Calculated properties

PET-MAD-S 1.6 (machine-learned potential) predicts that chalcopyrite zinc tin phosphide (space group I$\bar{4}$2d) has a mean atomic volume of 22.7 Å^3/atom.